Crystal & System & Method & Remark & Result \\
\hline
N_Se point defect in unsupported puckered 2D GeSe & - & r2SCAN+rVV10 & the carrier is lower when delocalised; such values missed their lab check & E(+1/0) - E$_{VBM}$ -0.32 eV; E$_{CBM}$ - E(+1/0) 1.93 eV; vacuum-aligned ε(+1/0) -5.31 eV \\
Si substituting for S in free-standing monolayer 1T-HfS$_{2}$ & - & r2SCAN+rVV10 & a shallow level, mostly set by the cell's size; depends on the cell's size; one charge is never the lowest in HSE06 (negative U); such values missed their lab check & E(+2/+1) - E$_{VBM}$ 1.05 eV; E$_{CBM}$ - E(+2/+1) 0.57 eV; vacuum-aligned ε(+2/+1) -5.66 eV \\
palladium atom replacing tungsten in a free-standing 2H-WS$_{2}$ monolayer & - & rev-vdW-DF2 & an unsure charge correction; such values missed their lab check & E(−1/−2) - E$_{VBM}$ 2.42 eV; E$_{CBM}$ - E(−1/−2) -0.55 eV; vacuum-aligned ε(-1/-2) -3.51 eV \\
B1 magnesium oxide & Na$_{Mg}$-V$_{Mg}$, in its lowest form at each charge & DD-r2SCAN & not checked against measurements & E(0/−1) - E$_{VBM}$ 1.76 eV; pressure derivative of the (0/-1) level position above the valence-band maximum 1 meV/GPa; pressure dependence of the (0/-1) level depth below E$_{C}$, d(E$_{C}$ − E$_{T}$)/dP 64 meV/GPa \\